r²SCAN on HSE06 geometries run on wurtzite GaN (P63mc), vacancy–hydrogen defect pair (Va_Ga–H_i), charge 0, spin 1, about Cs symmetry, nucleus: Ga with 4 N at 1.89 to 1.98 Å, 4.7 Å from the atom with the most spin (remark: the isotropic part lacks core polarization; in a test radical the isotropic part was over 25% off the all-electron value) finished: A_iso(⁶⁹Ga) = -15.4 MHz, dipolar hyperfine coupling T(⁶⁹Ga) (A∥ = A_iso + 2T) = 1.10 MHz